## gaseous CHClBr, name: bromochloromethyl radical
ωB97M-V//ωB97X-D3(BJ) results
change in cation energy upon geometry optimization from the neutral structure: -0.33 eV
energy change of the anion on relaxation from the neutral geometry: -1.00 eV

## gaseous BMeBr, name: bromo(methyl)boron
ωB97M-V//ωB97X-D3(BJ) results
change in cation energy upon geometry optimization from the neutral structure: -1.36 eV
energy change of the anion on relaxation from the neutral geometry: -0.48 eV